DFT results

At the DD-RSH-CAM with spin-orbit coupling level, Ba2Hf3O8 (C2/m) shows a computed band-gap energy of 7.26 eV. According to r2SCAN meta-GGA, HfMnAs (Pnma) has a bulk modulus of 134 GPa. At the r²SCAN+D4 level, HgC4N2H14Cl4 (P2_1/c) shows a shear modulus of 7 GPa and a Young's modulus of 20 GPa. At the r²SCAN+U, at the ground state's structure level, larnite (C2S) shows an estimated E_CBM − E_5d for Eu²⁺ of 0.58 eV. At the r²SCAN+rVV10 level, the (10-10) surface of Cs6K7 (P63/mmc) shows an electron work function of 2.13 eV. At the r2SCAN meta-GGA level, L10 FePt (P4/mmm) shows a lowest E_f (antisite pair) of 0.88 eV. At the r2SCAN meta-GGA level, YPb2 (I4/mmm) shows a computed band-gap energy of 0.00 eV. According to r2SCAN meta-GGA, NaPt3Ga2 (P6/mmm) has a cell volume per atom of 17.6 Å³ per atom. At the DD-r²SCANH with spin-orbit coupling level, ordered Cd0.5Zn0.5Se (P-4m2) shows an E_g^dir − E_g (DD-r2SCANH) of 0.00 eV. At the r2SCAN meta-GGA level, Y11WF36 (P1) (remark: the magnetic order is undecided) shows a net magnetization of 0.06 μB/atom. At the r2SCAN meta-GGA level, In2TeSe2 (I41md) shows a computed band-gap energy of 1.77 eV. According to r2SCAN meta-GGA, Hf2TcPd (Fm-3m) has a bulk modulus of 182 GPa.